neutral V atom interacting with a neutral Ge atom in vacuum, ΔE = E_pair − ΣE_atom, lowest electronic state identified by scalar-relativistic ωB97M-V (remark: not checked against measurements) → interaction energy (1.2 Å apart) 40.37 eV, interaction energy (1.3 Å apart) 25.58 eV, interaction energy (1.4 Å apart) 16.12 eV, interaction energy (1.5 Å apart) 9.814 eV, interaction energy (1.6 Å apart) 5.646 eV, interaction energy (1.8 Å apart) 1.206 eV